Simulation summary

When fluorite AmO2 ((001) biaxial strain, ε = +0.75%) is calculated with DFT-r2SCAN, the magnetic moment is 1.67 μB/atom.
We ran DFT (LDA) on CrPt2In (P4/mmm, tetragonal) ((001) biaxial strain, ε = -1.2%) and found that its magnetic moment is 0.00 μB/atom.
When CrZnO2 (R-3m, rhombohedral) is calculated with DFT-PBEsol, the magnetic moment is 0.63 μB/atom.
When Ca3FeNb2O9 (P-3m1, trigonal) is calculated with DFT-HSE06, the magnetic moment is 0.27 μB/atom.